Calculated properties

Formula; Symmetry; Case; Functional; Relative volume variation [%]
Sn₆C₅Ge; P3m1, No. 156; at 8 GPa; LDA; -5.773
In₆GeS; P-6m2, No. 187; at 1.5 GPa; PBE; -5.011